Simulation summary

When the strontium indium tin nitride Sr2InSnN in P21/m, #11 is calculated with r²SCAN+rVV10, the average volume per atom is 27.1 Å³/atom. We ran r²SCAN on Ag6Ga8Sn in R-3 and found that its interband ε2 at 0.5 eV is 169, its interband ε2 at 0.75 eV is 106, its interband ε2 at 1 eV is 86, its interband ε2 at 1.25 eV is 62, its interband ε2 at 1.5 eV is 40 and its interband ε2 at 2 eV is 22.